DFT results

Compound; Space group; System; Method; Result
HfZrCN; P3m1, trigonal; -; r²SCAN; "density of states within about 0.2 eV of the Fermi level 0.286 states/eV per atom; mean Fermi velocity 5.551 10⁵ m/s"
Na2LaYO4; C2/m, monoclinic; uniaxial [100] strain of -3%, laterally clamped; PBE; "hole mass (harmonic mean over directions) 1.496 m_e; energy relative to the unstrained cell 4.516 meV/atom; uniaxial stress, positive in tension -3.069 GPa"